DFT (PBEsol) predicts that cubic Co7 Ge6 Hf4 (Im-3m, #229) (+2.4% biaxial strain in the (110) plane, other dimensions held) (remark: doubtful: the average over energy may be far from the value at the Fermi level itself, and can even change the other way) has a density of states within about 0.4 eV of the Fermi energy of 0.489 states/eV per atom. DFT-LDA gives delta-MoN (P6₃mc, #186) (+1.6% biaxial strain in the (0001) plane) a density of states within about 0.4 eV of the Fermi energy of 0.377 states/eV per atom.